First-principles data

compound & symmetry & case & theory & remark & result \\
\hline
Mg2Zn3O5 & I4/mmm & +2% biaxial strain in the (001) plane & DFT-r2SCAN & - & strain energy per atom 6.174 meV per atom; avg. in-plane stress (+ = tension) 4.989 GPa \\
Na$_2$Al$_2$P$_2$S & C2/m, no. 12 & - & B1WC & - & calculated E$_{gap}$ 3.0 eV \\
Ba$_2$Ga$_2$Al$_2$Se$_5$S$_3$ & P1, no. 1 & - & PET-OMat-S (machine-learned potential) & - & speed of sound (shear waves, polycrystal) 1.916 km s⁻¹; elastic-constant Debye temperature T$_D$ 206.7 K \\
AgTaCl$_6$ & R$\bar{3}$, no. 148 & at 1 GPa & DFT-HSE06 & - & calculated E$_{gap}$ 3.2 eV \\
LiYBr$_4$ & C2/m, no. 12 & - & r²SCAN+D3(BJ) & without LO-TO splitting & highest-frequency Γ mode without LO–TO splitting 267 cm^-1 \\
CsBiO2 & C2/c & - & DFT-PBEsol & - & mean clamped-ion dielectric constant 3.985; long-wavelength index of refraction (isotropic average) 1.996 \\
Ag3VTe4 & P-43m & - & rev-vdW-DF2 & without LO-TO splitting & highest-frequency Γ mode without LO–TO splitting 240 cm^-1 \\
BeCuF$_4$ & P2$_1$/c, no. 14 & - & MS2 & - & maximum local spin moment 0.798 μ_B \\
MgAl2Se4 & I-42m & - & HLE16 & - & electron band mass 0.30 m_e \\
MgAgI$_3$ & R$\bar{3}$, no. 148 & - & DFT-r2SCAN & - & hole effective mass m$_h$* harmonically averaged over directions 0.765 m_e \\
Al$_5$Bi$_2$As$_2$Sb & R3m, no. 160 & - & DFT-r2SCAN & - & calculated E$_{gap}$ 0.4 eV \\
Ta$_3$NbC$_2$Se$_4$ & Cm, no. 8 & - & rVV10 & - & density of states N(E) averaged over approximately E$_F$ ± 0.4 eV 0.234 states/eV per atom; Voigt–Reuss–Hill shear modulus 36.56 GPa; E$_{Hill}$ 92.99 GPa; highest zone-center phonon frequency of the computed cell 588.9 cm^-1; ΔE$_{mix}$ vs. R$\bar{3}$m Nb$_2$CSe$_2$ and R$\bar{3}$m Ta$_2$CSe$_2$ -2.433 meV per atom; Poisson's ratio (Voigt–Reuss–Hill average) 0.272 \\
EuMn$_2$Sb$_2$ & P$\bar{3}$m1, no. 164 & - & r²SCAN+SOC & not the ground state & net magnetization 3.1 μB per atom \\
Ga$_3$Al$_3$N$_2$Sb$_4$ & P3m1, no. 156 & - & TASK & - & density of states N(E) averaged over approximately E$_F$ ± 0.4 eV 0.149 states/eV per atom \\
Cd$_2$ZnSeTe$_2$ & I$\bar{4}$m2, no. 119 & +2.4% shear strain between [001] and [100] & r²SCAN+D3(BJ)-ATM & - & strain energy per atom 1.308 meV per atom; shear component of the stress tensor 0.574 GPa \\
In$_2$Ga$_3$N$_5$ & I$\bar{4}$m2, no. 119 & - & GFN1-xTB (tight binding) & - & V/N 14 A^3/atom \\